Calculated properties

pyrite-type palladium diselenide
functional: r2SCAN
ΔE_f: -0.3 eV per atom

monoclinic Cd₄AsSe₂Cl (#6)
functional: r²SCAN+rVV10
ΔE_f: -0.6 eV per atom

trigonal VCoP₂ (#164)
functional: r2SCAN
ΔE_f: -0.7 eV per atom

PdPt4InSi (P4/mmm)
functional: r2SCAN
ΔE_f: -0.6 eV per atom